Simulation summary

When the gas-phase fragmentation BCl₂(acac) → BCl₂ + acac (acac: acetylacetonato) is calculated with CCSD(T)//ωB97X-D3(BJ) (remark: not checked against measurements), the bond dissociation energy at 0 K is 5.74 eV.
When the removal of one surface atom as GeI(g) on germanium (100) surface, initially bare with p(2×2) buckled dimers, with 4.7 × 10¹⁴ I atoms/cm² adsorbed (periodic surface cell, 1.28 nm² in area) is calculated with r2SCAN+rVV10 (remark: not checked against measurements; an upper bound), the removal energy (at the easiest site found, with any ligands taken from the surface) is 4.50 eV.